Simulation summary

formula, space group, theory, remark, result
ZrCoGe, "P4/nmm, tetragonal", DFT (r2SCAN), "metallic, and in good metals electrons carry most of the heat", bulk over shear modulus 1.86; longitudinal sound speed 5.39 km/s; transverse sound speed 3.02 km/s; mean sound speed 3.36 km/s; Debye temperature 397 K; minimum lattice thermal conductivity 1.0 W/(m K)
Ca2Sc2CBi2, "I4/mmm, tetragonal", DFT (r2SCAN), -, permittivity at 633 nm (ε1) 12; permittivity at 633 nm (ε2) 8.7
Ca2MnAl2Si3O13, "P21/m, monoclinic", r2SCAN+U shifted to the HSE06 gap, -, refractive index at long wavelengths 1.81; electronic permittivity 3.29; refractive index at 589 nm 1.86; birefringence at long wavelengths 0.044; birefringence at 589 nm 0.068; onset of direct absorption at 1 per μm 1.50 eV
Cs2RbHoCl6, "P21/c, monoclinic", r2SCAN+rVV10 shifted to the HSE06 gap, 4f levels left out, onset of direct absorption at 1 per μm 6.93 eV; calculated onset above band gap 0.14 eV; onset of direct absorption at 10 per μm 7.04 eV; direct absorption at 589 nm 0.00 per μm; efficiency of an ideal solar cell 0.5 μm thick by direct absorption 0.0 %
Rb2Ag2USe4, "C2/m, monoclinic", r2SCAN+rVV10, -, formation energy -1.16 eV per atom
Ta3CoRu2, Cmmm, DFT (r2SCAN), -, nearest neighbours (Ta–Co) 2.63 Å; nearest neighbours (Ta–Ru) 2.69 Å
Sr2Cu4GeSb3, "P-4m2, tetragonal", DFT (r2SCAN), -, states at Fermi level with spin-orbit coupling 0.28 per eV per atom
SrAu2GeSe4, "I222, orthorhombic", r2SCAN+rVV10, -, nearest neighbours (Ge–Se) 2.39 Å; nearest neighbours (Au–Se) 2.44 Å; nearest neighbours (Sr–Se) 3.16 Å
CeFe3(BO3)4, R32, r2SCAN+U, -, field gradient Vzz (Fe) -1.39 ×10²¹ V/m²; field gradient's asymmetry (Fe) 0.55
CuSbAsO6, "C2/c, monoclinic", r2SCAN shifted to the HSE06 gap, -, refractive index at long wavelengths 1.96; electronic permittivity 3.83; refractive index at 589 nm 2.00; birefringence at long wavelengths 0.057; birefringence at 589 nm 0.062; Abbe number 28
Ba2Au7Sn, "P-4m2, tetragonal", DFT (r2SCAN), -, calculated band gap 0.00 eV
CaMgBiI, "R-3m, rhombohedral", r2SCAN+rVV10, -, "electrons per atom (filled shells, Bi 6s) 1.8; band centre from the valence band top (filled shells, Bi 6s) -10.39 eV; electrons per atom (filled shells, Bi 6p) 5.0; band centre from the valence band top (filled shells, Bi 6p) -1.78 eV; electrons per atom (filled shells, I 5p) 5.7; band centre from the valence band top (filled shells, I 5p) -3.00 eV"
Na2CuCoF6, "P21/c, monoclinic", r2SCAN+U, -, energy above hull 12 meV/atom; density 4.05 g/cm³
Zr6BP2, "P-62m, hexagonal", DFT (r2SCAN), -, mean interband ε2 from 800 to 2500 nm 32
AgRhNpO6, "P-31c, trigonal", DFT (r2SCAN), -, "sizes of spin moments (with spin-orbit coupling, Rh) 0.16 μB; sizes of spin moments (with spin-orbit coupling, Np) 0.94 μB"
LaPd2Pt3, "P6/mmm, hexagonal", DFT (r2SCAN), -, absorption of a small sphere in water (400 to 700 nm) 14 μm²/μm³; absorption of a small sphere in water (700 to 1350 nm) 4.3 μm²/μm³
Y2InO4Br, "Cmcm, orthorhombic", DFT (r2SCAN), -, electron mass (along c) 0.39 m_e; electron mass (along b) 0.42 m_e; electron mass (along a) 0.49 m_e
Ti2Pt2Cu2ZnAl, P-4m2, DFT (r2SCAN), -, mean Bader basin volume (Ti) 9.5 Å³; mean Bader basin volume (Pt) 24.2 Å³; mean Bader basin volume (Cu) 13.8 Å³; mean Bader basin volume (Zn) 12.1 Å³; mean Bader basin volume (Al) 6.5 Å³
RbScCr2O8, C2/m, DFT (r2SCAN), -, gap slope with pressure 49.1 meV/GPa; calculated gap slope with log volume -0.96 eV; calculated least direct gap slope with log volume -1.16 eV; hydrostatic bulk modulus 19.6 GPa
NdCrAsO, "P4/nmm, tetragonal", DFT (r2SCAN), -, interband ε2 (3 eV) 7.5; interband ε2 (5 eV) 6.4
SrCa7Co6Fe2O24, "Amm2, orthorhombic", hybrid DFT (HSE06), -, calculated band gap 0.00 eV
In4Sb3As, "P-43m, cubic", r2SCAN+rVV10, -, absorption of a small sphere in water (400 to 700 nm) 8.4 μm²/μm³; absorption of a small sphere in water (700 to 1350 nm) 1.7 μm²/μm³
BaBe2(BO3)F3, "P63, hexagonal", DFT (r2SCAN), -, mean electron effective mass 0.61 electron masses
W2Co21B6, Fm-3m, DFT (r2SCAN), -, mean Bader charge (W) 0.83 e; mean Bader charge (Co) 0.05 e; mean Bader charge (B) -0.45 e